crystal & space group & case & method & result \\
\hline
orthorhombic MoTaW & Fmm2, no. 42 & (001)-oriented surface & r2SCAN & surface energy σ 3.0 J m⁻² \\
monoclinic Ag$_{2}$GeHgS$_{2}$Te$_{2}$ & C2, no. 5 & - & HSE06 & computed minimum direct energy gap 1.12 eV \\
monoclinic MgS$_{3}$Zn$_{2}$ & Cc, no. 9 & V$_\text{Zn}^{×}$ center & r2SCAN & change in total cell magnetization due to one vacancy 0.00 Bohr magnetons \\
Gd$_{3}$Si$_{2}$O$_{8}$Br & Ima2 & - & an estimate of Ce³⁺'s light (r2SCAN+U ΔSCF and a learned potential's force constants, scaled to measurement) & estimated Ce³⁺ 5d→4f emission energy 3.26 eV \\